Compound	Symmetry	Theory	Remark	Mean electron effective mass [m_e]
cubic Na<sub>2</sub>CsSb	Fm-3m, cubic	GGA-PBEsol	-	0.27
MgInAlO4	R3m	GGA-PBEsol	-	0.30
monoclinic Mg<sub>2</sub>PbSnSeTe<sub>3</sub>	Pm, monoclinic	GGA-PBEsol	-	0.19
orthorhombic InSc<sub>2</sub>YN<sub>4</sub>	Pmmm, orthorhombic	r²SCAN	-	0.34
tetragonal Li<sub>2</sub>NaRbS<sub>2</sub>	P4mm, tetragonal	LDA	-	0.33
HfTiSi2S8	I-4m2	GGA-PBEsol	doubtful	1.60
tetragonal CaHgC<sub>4</sub>N<sub>4</sub>S<sub>4</sub>	I-4, tetragonal	r²SCAN	-	1.75
monoclinic KRbP<sub>2</sub>F<sub>8</sub>	C2, monoclinic	GGA-PBEsol	-	1.72
orthorhombic In<sub>3</sub>BP<sub>4</sub>	Pmm2, orthorhombic	GGA-PBEsol	-	0.29
In3Al2AsSb4	R3m	HSE06	doubtful: the gap is so narrow that the bands may be inverted	0.04
rhombohedral HfHgF<sub>6</sub>	R-3, rhombohedral	SCAN+rVV10	doubtful: it relaxed to a cell whose proportions differ from the given one's by over 8%	0.71
K2Li4BiAs	Pmm2	r²SCAN	-	0.20
orthorhombic Ca<sub>2</sub>Al<sub>2</sub>O<sub>5</sub> (dicalcium aluminate)	Fmmm, orthorhombic	GGA-PBEsol	-	0.45
tetragonal CdNaCsTe<sub>2</sub>	I-4m2, tetragonal	r2SCAN+D3(BJ)	-	0.20
BSi2As	I-42d	vdW-DF2	doubtful	0.33
monoclinic Bi<sub>8</sub>Te<sub>3</sub>S<sub>9</sub>	Pm, monoclinic	HSE06+D3(BJ)	-	0.22